PBE0-D3(BJ) run on gas-phase reaction MoCl5(OtBu) → MoCl5 + OtBu (remark: not checked against measurements) finished: bond dissociation enthalpy at 298 K = 190.0 kJ/mol, reaction entropy at 298 K and 1 bar = 185 J/(mol K)
harmonic transition-state theory on optB88-vdW//rev-vdW-DF2 run on H atom transfer from adsorbed RuH(PF₃)₂ to the Al-terminated RuAl(100) surface, leaving Ru(PF₃)₂* (remark: the same calculation in rev-vdW-DF2 missed its lab check on barriers) finished: log10 of the forward rate constant in s⁻¹ (200 °C) = 3.9, log10 of the forward rate constant in s⁻¹ (300 °C) = 5.6, log10 of the forward rate constant in s⁻¹ (400 °C) = 6.7, log10 of the backward rate constant in s⁻¹ (300 °C, per site at unit coverages) = 7.5
HSE06 ΔSCF on r2SCAN geometries run on amorphous In-Zn oxide (In:Zn = 1:3), O atom (neighbours Zn at 1.96 Å (which has 4 O), Zn at 2.05 Å (4 O), In at 2.07 Å (5 O), Zn at 2.36 Å (5 O), Zn at 2.44 Å (5 O)), defect-free, quenched sample 2 (remark: not checked against measurements; a learned potential made the glass) finished: core-level O 1s binding-energy shift (relative to its element's mean in the defect-free film) = 0.08 eV
rev-vdW-DF2 run on HCOO adsorbed on Ru(0001) precovered with 1.3 (EtCp) per nm², 1.59 nm² cell finished: net Bader charge on the adsorbate = -0.64 e, work function change on adsorption = -0.14 eV, highest harmonic wavenumber of the adsorbate = 2926 cm-1
RPBE run on asymmetric 45.0° grain boundary (4 -4 1)/(-1 -14 10) (Σ99) in fcc Cu (remark: not checked against measurements) finished: grain boundary energy = 0.81 J/m²
RPBE//rev-vdW-DF2 run on MoOF* → MoF* + O* on Mo(110) precovered with 8.9 C/nm², simulation cell of 1.12 nm² in the surface plane (remark: this method puts whole depositions too far uphill; the surface itself rearranges; the layer rearranges into a higher form than its reference, and a lower one may exist; an adsorbed state may be short-lived; the layer has a lower arrangement that the search missed; may include a further rebuilding of the surface) finished: reaction energy (each species adsorbed separately) = -1.13 eV
ωB97M-V//ωB97X-D3(BJ) run on gas-phase ion-pair formation e⁻ + Ir(iPr-amd)(CO) → Ir(CO)⁻ + iPr-amd⁺ (rearranged) + e⁻, iPr-amd: N,N'-diisopropylacetamidinato (remark: not checked against measurements) finished: thermochemical threshold energy at 0 K = 8.22 eV
ωB97X-D3(BJ) run on gaseous Ga(NMe2)2⁻, singlet, anion of: bis(dimethylamido)gallium finished: zero-point energy = 4.379 eV